F/O/Ir(111) with θ_O = 0.25 ML (fcc, 2×2) and 11.8 F nm⁻² (1.02 nm² supercell) was studied in r2SCAN+rVV10 (remark: a rebuilt layer, which a real surface needn't reach; r2SCAN+rVV10's magnetism here may be an artefact; this method missed its lab check on level shifts), where its electron work function equals 8.63 eV and its ΔΦ relative to the unmodified surface equals 2.87 eV.